Simulation summary

DFT-r2SCAN run on CeSi5 (Immm) finished: plasma frequency = 5.11 eV, rms Fermi velocity = 5.79 ×10⁵ m/s, resistivity times mean free path = 12.4 ×10⁻¹⁶ Ω m², lowest plasma frequency = 3.89 eV, highest plasma frequency = 5.64 eV, resistivity times mean free path along best axis = 10.6 ×10⁻¹⁶ Ω m²